Computed values

Formula  System  Functional  Remark  Result
C diffusion along the Σ13 (320)[001] symmetric tilt grain boundary in fcc Cu  -  GGA-PBEsol  the same calculation in r2SCAN missed its lab check  C interstitial migration barrier along [001] 0.79 eV; C interstitial migration barrier along [2$\bar{3}$0] 1.28 eV
C diffusion along the Σ5 (001) twist grain boundary in fcc Ir  -  RPBE  the same calculation in r2SCAN missed its lab check  C interstitial migration barrier along [310] 1.12 eV; C interstitial migration barrier along [$\bar{1}$30] 1.12 eV
C migration along the hcp Ru (20$\bar{2}$1)[1$\bar{2}$10] symmetric tilt GB  -  r²SCAN  this method missed its lab check  C interstitial migration barrier along [1$\bar{2}$10] 0.89 eV; C interstitial migration barrier along [10$\bar{1}$$\bar{4}$] 2.56 eV
C diffusion along the coincidence interface of Ir(111) with TiN(001)  matched at 16:11 surface cells, rotated by 4.3°, TiN strained by 3.6% and 0.3%  r²SCAN  this method missed its lab check; an idealized interface  C interstitial migration barrier along [$\bar{1}$01] 2.21 eV; C interstitial migration barrier along [1$\bar{2}$1] 2.21 eV
migration of carbon in the plane of the coincidence interface between Cu(111) and the N-terminated (111) face of TiN  matched at 4:3 surface cells, rotated by 30°, TiN strained by -2.4% and -2.4%  r²SCAN  this method missed its lab check; an idealized interface  C interstitial migration barrier along [$\bar{1}$01] 1.03 eV; C interstitial migration barrier along [1$\bar{2}$1] 1.03 eV